{"compound": "low-density amorphous structure of InGaZnO4 at 5.53 grams per cubic centimetre", "system": "O atom (bonded to 1 In, 1 Ga and 1 Zn at 1.87 to 2.01 Å), quenched, defect-free, sample ID 4", "method": "r²SCAN", "remark": "such values missed their lab check; a learned potential made the glass", "quadrupole coupling C_Q of ¹⁷O [MHz]": 5.74, "field-gradient asymmetry η": 0.17}